Computed values

Q: What does DFT (LDA) give for a sheet of CuSnO2 (+1.5% biaxial strain in its plane) (remark: doubtful: the average over energy may be far from the value at the Fermi level itself, and can even change the other way)?
A: The average DOS within approximately ±0.2 eV of the Fermi level is 0.279 states/eV per atom.

Q: What does WC give for ordered PtSi0.25Ge0.75 [Pm, no. 6] (+3% (100) biaxial strain)?
A: The average DOS within approximately ±0.2 eV of the Fermi level is 0.345 states/eV per atom.

Q: What does rSCAN give for a free-standing 2D crystal of Sn2GeTe4Se2?
A: The average DOS within approximately ±0.2 eV of the Fermi level is 0.334 states/eV per atom.

Task: estimate the DFT (PBEsol) result for Ta2CoCu [P4/mmm].
Answer: average DOS within approximately ±0.2 eV of the Fermi level 0.911 states/eV per atom and ⟨vF⟩ 4.174 10⁵ m/s